Simulation summary

compound, space group, system, functional, remark, result, lab value
americium oxychloride (AmOCl), No. 129, "(100) facet, film 7.9 angstroms in thickness", HSEsol, -, largest spin moment on one atom 5.362 μB, -
In₂Ga₂STe₃, No. 160, -, hybrid DFT (HSE06), doubtful: it includes the strain energy of another functional's geometry, formation energy -0.29 eV/atom, -
SnSi₄C₃Ge₂, No. 44, "two-dimensional crystal, 2 layers thick", DFT-LDA, doubtful, work function 4.39 eV, -
Fe₅Sn, No. 10, -, MACE-MPA-0 (machine-learned potential), -, volume 13.2 Å³/atom, -
SrYO, C2/m, "(001) surface, 7.8 Å film", DFT (PBEsol), -, calculated band gap 0.00 eV, -
Cs₂TlCl₅, No. 107, -, DFT-LDA, doubtful: it includes the strain energy of another functional's geometry, formation energy -1.67 eV/atom, -
LiZrCoGe, F-43m, "neutral Ge-on-Li antisite, 32-atom cell", DFT (r2SCAN), -, mean outward shift of the defect site's first shell of neighbours 0.064 Å; largest shift of a host atom 0.104 Å, -
Ti₄CN₃, No. 13, -, DFT (PBEsol), without LO-TO splitting, highest zone-center phonon 688 cm-1, -
LaAuAs(112̄0) surface, No. 194, film 4.4 angstroms in thickness, DFT (PBEsol), -, surface energy 0.99 J/m2, -
zinc-blende MgSe, F-43m, -, SG4, -, calculated widest gap near the Fermi level 2.512 eV; calculated gap between filled and empty levels 2.512 eV, band gap = 4.0 eV (zincblende)
Sc₂ZrIr₉, No. 123, "neutral scandium vacancy, 24-atom host supercell, chemical potentials taken from the elemental phases", hybrid DFT (HSE06), doubtful: it includes the strain energy of another functional's geometry, formation energy 5.73 eV, -
LiAgCl₂, No. 122, "neutral chlorine vacancy, supercell size: 32 atoms", hybrid DFT (HSE06), -, calculated widest gap near the Fermi level 1.683 eV; calculated gap between filled and empty levels 0.954 eV; net spin moment of the cell 1 μB; largest spin moment on one atom 0.139 μB, -